First-principles data

| Crystal | Symmetry | Method | Result |
|---|---|---|---|
| AgGaPu | P-6m2 | DFT-r2SCAN | volume magnetization μ0M 1.03 T; Fermi-level spin polarization 46 % |
| CoCuNi6 | P4/mmm | DFT-r2SCAN | volume magnetization μ0M 0.81 T; Fermi-level spin polarization -64 % |
| PtSi3Y3 | Imm2 | DFT-r2SCAN | volume magnetization μ0M 0.020 T; Fermi-level spin polarization 8 % |
| Cr2CuMnO6 | R3 | r2SCAN+U | volume magnetization μ0M 0.96 T; Fermi-level spin polarization 100 % |
| Ag2MgY8 | C2/m | DFT-r2SCAN | volume magnetization μ0M 0.019 T; Fermi-level spin polarization 13 % |
| CoFe7 | Immm | DFT-r2SCAN | volume magnetization μ0M 2.55 T; Fermi-level spin polarization -57 % |
| ScTi2W | P4/mmm | DFT-r2SCAN | volume magnetization μ0M 0.24 T; Fermi-level spin polarization 40 % |
| Cl6CsNpSr | P-31c | r2SCAN+rVV10 | volume magnetization μ0M 0.14 T |
| Cl7Cs3Ta | P4/mbm | r2SCAN+rVV10 | volume magnetization μ0M 0.033 T |
| CrI6RbV | P312 | r2SCAN+U+rVV10 | volume magnetization μ0M 0.19 T |
| AsTe4V | C2/m | r2SCAN+rVV10 | volume magnetization μ0M 0.096 T; Fermi-level spin polarization 0.0 % |
| Ce4S8Tl | C2/m | r2SCAN+rVV10 | volume magnetization μ0M 0.028 T; Fermi-level spin polarization 99 % |
| Ba4GdCo3O12 | Cm | r2SCAN+U | volume magnetization μ0M 0.30 T |
| Ti6Mn5Ir | Immm | DFT-r2SCAN | volume magnetization μ0M 0.23 T; Fermi-level spin polarization -76 % |
| Cr3O8Tl | P-3 | r2SCAN+U | volume magnetization μ0M 0.20 T |
| MnTe4V2 | C2/m | DFT-r2SCAN | volume magnetization μ0M 0.59 T; Fermi-level spin polarization 100 % |
| AgCl6HgNp | P312 | r2SCAN+rVV10 | volume magnetization μ0M 0.20 T |
| Cu2MnTe4 | Imma | DFT-r2SCAN | volume magnetization μ0M 0.22 T; Fermi-level spin polarization 13 % |
| Co2CrSi | Fm-3m | DFT-r2SCAN | volume magnetization μ0M 1.07 T; Fermi-level spin polarization 100 % |
| BaScSi | P4/nmm | DFT-r2SCAN | volume magnetization μ0M 0.10 T; Fermi-level spin polarization 13 % |
| C14H16FeN2O6 | P21/c | r2SCAN+rVV10 | volume magnetization μ0M 0.13 T |
| Co2NbRh | P4/mmm | DFT-r2SCAN | volume magnetization μ0M 0.40 T; Fermi-level spin polarization -87 % |
| AlBa2CuF9 | P21 | DFT-r2SCAN | volume magnetization μ0M 0.064 T |
| MnNi6Pt12 | R-3 | DFT-r2SCAN | volume magnetization μ0M 0.60 T; Fermi-level spin polarization -41 % |
| FeGe2La6S14 | P3 | DFT-r2SCAN | volume magnetization μ0M 0.086 T |
| CoFeGaNi | F-43m | DFT-r2SCAN | volume magnetization μ0M 1.34 T; Fermi-level spin polarization -37 % |
| CaO6PaW | P-31c | DFT-r2SCAN | volume magnetization μ0M 0.091 T |
| O8RbRu2 | R-3m | DFT-r2SCAN | volume magnetization μ0M 0.061 T; Fermi-level spin polarization 100 % |
| Cs3GdO8P2 | P21 | DFT-r2SCAN | volume magnetization μ0M 0.30 T |
| Fe5O12Ti3 | P1 | r2SCAN+U | volume magnetization μ0M 0.39 T |
| AlMn2Pd5 | Pbam | DFT-r2SCAN | volume magnetization μ0M 0.93 T; Fermi-level spin polarization 49 % |
| Co2Pt | Cm | DFT-r2SCAN | volume magnetization μ0M 1.31 T; Fermi-level spin polarization -64 % |